First-principles data

La2Pt8NiPd (P6/mmm), +1% biaxial strain in the (10-10) plane
functional: PET-OMAD-S (machine-learned potential)
energy relative to the unstrained cell: 2.979 meV/atom
mean in-plane stress, positive in tension: 2.627 GPa

MnTe2 (manganese telluride) (#164)
functional: LDA (VWN)
density of states within about 0.2 eV of the Fermi level: 0.706 states/eV per atom
mean Fermi velocity: 3.727 10⁵ m/s
spin polarisation near the Fermi level: 0.88 %
largest spin moment on one atom: 3.214 μB
lab value: MnTe2 (cubic, Pa-3): ordered moment = 5 μB (for Mn, 4.2 K)

Cs2PdS2 (Immm)
functional: CAM-B3LYP
computed smallest direct gap: 5.819 eV

BeCd5S4Te2 (#156)
functional: HSE06
computed band gap: 0.66 eV

KGeP (#160)
functional: PET-OMat-S (machine-learned potential)
formation energy: -0.30 eV/atom

NdPd2Sn2 (I4/mmm), -3% uniaxial strain along [100]
functional: MACE-MPA-0 (machine-learned potential)
energy relative to the unstrained cell: 1.833 meV/atom
uniaxial stress, positive in tension: -0.765 GPa

Cd3SbBr3 (#221), -2.4% isotropic strain within the (111) plane
functional: PET-MAD-S 1.6 (machine-learned potential)
energy relative to the unstrained cell: 6.234 meV/atom
mean in-plane stress, positive in tension: -1.482 GPa

SrPb2SnTe3S (#6), +2% [100] uniaxial strain, lateral dimensions fixed
functional: HLE17
mean electron effective mass: 0.39 m_e